Computed values

| Crystal | System | Functional | Remark | Result |
|---|---|---|---|---|
| adsorbed Ta(CH₃)₃(NH₃)Cl₂ on ε-TaN(101̄1) (N termination) | - | RPBE//rev-vdW-DF2 | the same calculation in rev-vdW-DF2 missed its lab check; some starts fell apart, so it may be short-lived | ΔEf (vs. Ta(s), CH₄(g), HCl(g), NH₃(g), H₂(g)) -0.51 eV |
| CCHCHCHC on Ir(111) | - | optB88-vdW//rev-vdW-DF2 | the same calculation in rev-vdW-DF2 missed its lab check | ΔE_form (ref. CH₄(g) and H₂(g)) 4.48 eV |
| H interstitial defect in amorphous Ga₂O₃ | mean over 16 sites with 2 Ga around the site, Fermi level at the conduction band minimum, against ½H2 | hybrid DFT (HSE06) | a learned potential made the glass; not checked against measurements | formation energy of the defect with charge -1 (non-hydride configurations excluded at charge -1) 0.60 eV |
| fluorine interstitial (F_i) in amorphous In-Ga oxide with In:Ga = 3:1 | fluoride site in the -1 state, F bound to 2 In (2.05, 2.18 Å), EF at the CB edge, ref. ½F₂ | DFT (r2SCAN) | a learned potential made the glass; not checked against measurements; one site in one model | E_form, charge state -1 -2.71 eV |